First-principles data

crystal, space group, functional, average electron effective mass [mₑ]
Cs3PdCl5, P4/mbm, r²SCAN+rVV10, 20.00